DFT results

the reactant complex of the gas-phase abstraction Zn(C2H5)2 + OH → Zn(C2H4)(C2H5) + H2O, doublet by ωB97X-D3(BJ) -> entropy relative to the separated reactants at 298 K and 1 bar -118.7 J/(mol K), length of the additional Zn-O bond between the two reactants 1.80 Å, order of the additional zinc-oxygen bond between the two reacting species from Mayer analysis 0.94, net Hirshfeld charge on the first reactant moiety 0.35 e, sum of atomic spin populations over the first reactant 0.99